Simulation summary

[RPBE + transition-state theory with r2SCAN vibrations] orthorhombic ZrAl (space group Cmcm, orthorhombic), stoichiometric crystal (remark: the same calculation in r2SCAN missed its lab check on diffusion in compounds; a lower path may exist): Ea of the net-transport (non-tracer) diffusivity of Zr along b at 300 °C = 4.57 eV, lg D of Zr parallel to b at 100 °C, mass-transport diffusivity rather than tracer diffusivity, D in cm² s⁻¹ = -61.8, lg D of Zr parallel to b at 300 °C, mass-transport diffusivity rather than tracer diffusivity, D in cm² s⁻¹ = -40.3, lg D of Zr parallel to b at 400 °C, mass-transport diffusivity rather than tracer diffusivity, D in cm² s⁻¹ = -34.3
[RPBE + transition-state theory with r2SCAN vibrations] ZrSi2 (space group Cmcm), stoichiometric crystal (remark: the same calculation in r2SCAN missed its lab check on diffusion in compounds; a lower path may exist): activation energy for net-transport (not tracer) diffusion of Zr along the a axis at 300 °C = 4.35 eV, log₁₀ of the a-axis Zr diffusivity for net mass transport (not the tracer diffusivity) in cm²/s at 100 °C = -58.4, log₁₀ of the a-axis Zr diffusivity for net mass transport (not the tracer diffusivity) in cm²/s at 300 °C = -37.9, log₁₀ of the a-axis Zr diffusivity for net mass transport (not the tracer diffusivity) in cm²/s at 400 °C = -32.2